DFT results

Task: estimate the r2SCAN+rVV10 result for Bi3O3(OH)S in Cmc21.
Answer: energy of formation -1.17 eV/atom

Q: What does r²SCAN give for Mn in Im-3m?
A: The energy of formation is 0.00 eV/atom.
In experiments on Mn (β, P4332), the formation enthalpy is 2 kJ/mol (298 K).